{"compound": "breaking of the Si-C bond in a cluster model of SiC or SiCO, Si(CH₂SiH₃)₂F-CH₂SiH₃, by H2O in the aqueous phase", "system": "3 further explicit waters, in pure water, an alternative to the lowest path found, associative path", "method": "ωB97M-V/C-PCM//B3LYP-D4", "remark": "this method missed its lab check", "activation free energy at 25 °C (largest rise from the reactants or any earlier minimum) [kJ/mol]": 196.9}